Computed values

r²SCAN run on pyrochlore Pu2Zr2O7 finished: mean electron mass = 9.50 electron masses
r²SCAN run on intermetallic CaMg3Zn (#11) finished: bulk modulus = 36 GPa
r²SCAN run on SrMn2AsP (#107) finished: distance to the next valence band of its spin = 0.16 eV
r2SCAN+rVV10 run on Tl2PaCl6 (thallium protactinium chloride) (#14) finished: mean Bader charge (Tl) = 0.78 e, mean Bader charge (Pa) = 2.47 e, mean Bader charge (Cl) = -0.67 e
r²SCAN run on intermetallic VRuIr2 (#40) finished: colour CIELAB (L*) = 85, colour CIELAB (a*) = -1, colour CIELAB (b*) = -4, colour CIELAB (C*) = 4
r²SCAN run on NdRh2P2 (neodymium rhodium phosphide) (#129) finished: absorption of a small sphere in water (400 to 700 nm) = 15 μm²/μm³, absorption of a small sphere in water (700 to 1350 nm) = 6.4 μm²/μm³
r²SCAN run on PtAgTlH6 (platinum silver thallium hydride) (#149) finished: volume = 12.9 Å³ per atom
r2SCAN+U+rVV10 run on CaPbCrCl6 (calcium lead chromium chloride) (#9) finished: energy of formation = -1.78 eV per atom
r2SCAN+rVV10 run on Sr6Sn2NSe (#225) finished: electrons per atom (filled shells, Se 4p) = 5.4, band centre from the Fermi level (filled shells, Se 4p) = -3.33 eV
r²SCAN run on intermetallic YPdZn (#63) finished: field gradient Vzz (Y) = -2.52 ×10²¹ V/m², field gradient's asymmetry (Y) = 0.83, field gradient Vzz (Pd) = 5.43 ×10²¹ V/m², field gradient's asymmetry (Pd) = 0.48, quadrupole coupling size (Pd) = 86.7 MHz, highest NQR line (Pd) = 25.0 MHz
r²SCAN run on Ti3AlC (titanium aluminum carbide) (#63) finished: mean Bader basin volume (Ti) = 11.5 Å³, mean Bader basin volume (Al) = 23.4 Å³, mean Bader basin volume (C) = 13.7 Å³
r2SCAN+rVV10 run on C20H32O2Si4 (#2) finished: electrons per atom (filled shells, H 1s) = 0.7, band centre from the valence band top (filled shells, H 1s) = -4.92 eV, electrons per atom (filled shells, Si 3p) = 1.5, band centre from the valence band top (filled shells, Si 3p) = -3.80 eV, electrons per atom (filled shells, C 2p) = 3.2, band centre from the valence band top (filled shells, C 2p) = -3.40 eV